Computed values

[rev-vdW-DF2] Ru(Me-amd)2(CO)2 adsorbed on Ru(0001) precovered with 12.6 Si per nm², 1.59 nm² cell, Me-amd: N,N'-dimethylacetamidinate (remark: this method missed its lab check on clean surfaces; the surface itself rearranges; an adsorbed state may be short-lived; the layer has a lower arrangement that the search missed; the search may have missed a lower arrangement of the layer; it binds differently on the clean surface): shift in adsorption energy vs. the clean surface (positive if weaker) = 2.75 eV
[rev-vdW-DF2] SiH3 adsorbed on Mo(110) precovered with 2.9 (CH3)3CN per nm², 1.75 nm² cell (remark: this method missed its lab check on clean surfaces; an adsorbed state may be short-lived; the clean surface's cell may differ in width): shift in adsorption energy vs. the clean surface (positive if weaker) = 0.17 eV
[RPBE//rev-vdW-DF2] NH2 on MeCp-covered Ir(111) (MeCp coverage 1.2 nm⁻²), 1.61 nm² surface supercell (remark: the same calculation in rev-vdW-DF2 missed its lab check on clean surfaces; the clean surface's cell may differ in width): shift in adsorption energy vs. the clean surface (positive if weaker) = 0.17 eV
[optB88-vdW//rev-vdW-DF2] Al(CH3CH(CH2)CH3)3 adsorbed on Al-terminated θ-CuAl2(001) precovered with 1.6 acac per nm², 1.83 nm² cell, acac: acetylacetonate (remark: the same calculation in rev-vdW-DF2 missed its lab check on clean surfaces; an adsorbed state may be short-lived): shift in adsorption energy vs. the clean surface (positive if weaker) = 0.26 eV
[r2SCAN+rVV10//rev-vdW-DF2] Al(CH3)3 adsorbed on the Al-terminated (100) face of RuAl after preadsorption of 6.5 CH3 species per nm², 1.07 nm² surface supercell (remark: the same calculation in rev-vdW-DF2 missed its lab check on clean surfaces; it binds differently on the clean surface): shift in adsorption energy vs. the clean surface (positive if weaker) = 1.10 eV
[rev-vdW-DF2] SiCl3 on Si-terminated tetragonal MoSi2(112) with 7.3 preadsorbed N atoms per nm², 1.24 nm² surface supercell (remark: this method missed its lab check on clean surfaces; the surface itself rearranges; the layer rearranges into a lower form than its reference; an adsorbed state may be short-lived; may include a further rebuilding of the surface): shift in adsorption energy vs. the clean surface (positive if weaker) = 0.42 eV
[RPBE//rev-vdW-DF2] Rh(CH2CHCH2)3 on the (111) surface of rhodium precovered with 10.2 oxygen atoms per nm², 1.57 nm² surface supercell (remark: the same calculation in rev-vdW-DF2 missed its lab check on clean surfaces; it may split as it lands): shift in adsorption energy vs. the clean surface (positive if weaker) = 0.34 eV
[optB88-vdW//rev-vdW-DF2] Ti(N(CH3)2)4 adsorbed on Si-terminated C54-TiSi2(111) precovered with 17.6 Ti per nm², 1.82 nm² cell (remark: the same calculation in rev-vdW-DF2 missed its lab check on clean surfaces; the program warned about an electronic state; it binds differently on the clean surface): shift in adsorption energy vs. the clean surface (positive if weaker) = -1.42 eV
[optB88-vdW//rev-vdW-DF2] SiH3 on Ni/Si-terminated NiSi(111) with preadsorbed Cp (1.3 nm⁻²), 1.54 nm² surface supercell (remark: the same calculation in rev-vdW-DF2 missed its lab check on clean surfaces; the clean surface's cell may differ in width): shift in adsorption energy vs. the clean surface (positive if weaker) = -0.05 eV
[rev-vdW-DF2] Co(CH3NC(CH3)NCH2) adsorbed on Co/Si-terminated CoSi(100) precovered with 6.8 SiCl per nm², 1.17 nm² surface supercell (remark: this method missed its lab check on clean surfaces; the layer has a lower arrangement that the search missed; it binds differently on the clean surface): shift in adsorption energy vs. the clean surface (positive if weaker) = 0.28 eV